Calculated properties

Calculations on Al2YbGdO6 (P-3m1) (at 2.5 GPa) with r2SCAN+rVV10 (remark: 4f moments left out) yield a largest spin moment on one atom of 6.740 μB.
With PBEsol, we obtain for tetragonal molybdenum dioxide (uniaxially strained by +3.6% along [001]) a largest spin moment on one atom of 1.726 μB.
With PBE, we obtain for AgCuCr2Se4 (Cm) (+1% biaxial strain in the (001) plane) a largest spin moment on one atom of 2.738 μB.
Calculations on Mn3SnAg2O8 (Cmc21) with PBE+U yield a largest spin moment on one atom of 3.980 μB.
With LDA, we obtain for B2 cobalt aluminide (Pm-3m) (remark: doubtful) a largest spin moment on one atom of 0.000 μB.
With PBE+U, we obtain for cubic VSrO3 (at 12 GPa) (remark: doubtful) a largest spin moment on one atom of 1.107 μB.
Calculations on Ga2FeRu3V2 (Pn-3m) with PBE yield a largest spin moment on one atom of 0.000 μB.
Measurements on MnS (α, Fm-3m) find an ordered moment of 5 μB (for Mn, low temperature, neutron diffraction). Calculations on manganese sulfide (P63/mmc) with LDA yield a largest spin moment on one atom of 4.235 μB.